First-principles data

* orthorhombic NbPd2 in Immm, no. 71: r²SCAN length of lattice vector a 2.832 Å, unit cell dimension b 3.926 Å, c-axis length 8.419 Å, mass density 10.85 g/cm^3, avg. NN distance r_NN 2.796 Å
* tetragonal tungsten digermanide (WGe2) in I4/mmm, no. 139: GGA-PBEsol Debye temperature from elastic wave velocities 461.0 K
* tetragonal Hf4PdGa in I422, no. 97: revTPSS ΔE_f -0.4 eV/atom
* tetragonal BaAu2Sn2 in I4/mmm, no. 139, +1.5% shear deformation between [110] and [001]: MS-PBEl average DOS within approximately ±0.2 eV of the Fermi level 0.443 states/eV per atom, strain energy E_s 0.615 meV per atom, shear stress component 0.502 GPa
* orthorhombic ordered AlAs0.5Sb0.5 in Pmn21, no. 31: PBEsol+D3(BJ) hole effective mass (harmonic mean over directions) 0.334 m₀
* tetragonal WRu3Al2 in P4/mmm, no. 123, +2% biaxial strain parallel to (100): r2SCAN+SOC average DOS within approximately ±0.2 eV of the Fermi level 0.485 states/eV per atom, average in-plane stress (tensile positive) 7.547 GPa
* monoclinic Ge2BiGaSe5 in Cm, no. 8: GGA-PBEsol mass density 5.808 g/cm^3, avg. NN distance r_NN 2.515 Å, length of lattice vector a 12.17 Å, unit cell dimension b 5.659 Å, c-axis length 9.077 Å, β angle of the conventional unit cell 131.5 degrees
* RbSiH3 in P21/m: SCAN+rVV10 ΔE_f -0.2 eV/atom
* MnCo4Tl2In in Pmmm: r²SCAN average DOS within approximately ±0.2 eV of the Fermi level 0.497 states/eV per atom, spin polarization around the Fermi energy -35.09 %, highest spin moment of any atom 3.792 μB
* LiScIrAs in F-43m, on the lattice of LiScIrSb: LDA calculated bandgap energy 0.0 eV
* cubic ZnY2O4 in Fd-3m, no. 227: r2SCAN+D3(BJ) atomic volume 14 A^3/atom
* orthorhombic CsK2LiCl4 in Cmmm, no. 65: HISS+SOC bulk modulus K 19 GPa
* tetragonal Cs5AgCl4 in I4/mmm, no. 139, +1.6% strain applied along the [001] axis: GGA-PBEsol (remark: without LO-TO splitting) highest-frequency Γ mode without LO–TO splitting 126 cm-1
* TaPd2Pt in P4/mmm: HSE average DOS within approximately ±0.2 eV of the Fermi level 1.056 states/eV per atom, mean carrier speed at the Fermi energy 2.830 10⁵ m/s
* B8 magnesium telluride, +0.5% biaxial strain parallel to (0001): r²SCAN (remark: without LO-TO splitting) highest-frequency Γ mode without LO–TO splitting 307 cm-1
* SrMgO2 in P4/mmm: rigid-ion Morse (force field) wavenumber of the lowest-lying optical phonon at the Brillouin zone centre (negative if imaginary) -223.7 cm-1